Simulation summary

compound & symmetry & system & functional & remark & result \\
\hline
BiCdMgK$_3$O$_6$ & C2 & in the K$_3$MgCoBiO$_6$ lattice & HSE06 & without LO-TO splitting & maximum zone-center phonon frequency (no LO-TO splitting) 577 1/cm \\
Zn$_6$CdPbSe$_8$ & P$\bar{4}$2m & - & PBEsol & doubtful: the cell is unstable against strain in DFT & stiffness matrix element C11 72.89 GPa; stiffness matrix element C12 48.76 GPa; stiffness matrix element C13 48.74 GPa; stiffness matrix element C33 73.55 GPa; stiffness matrix element C44 -11.16 GPa \\
In$_3$Ir$_2$ & P$\bar{3}$m1 & - & PET-OMat-S (machine-learned potential) & - & formation enthalpy -0.13 eV/atom \\
Ag2HgBr2I2 & P1 & - & PBEsol & - & lowest zone-centre optic mode frequency (negative when imaginary) 25.26 1/cm \\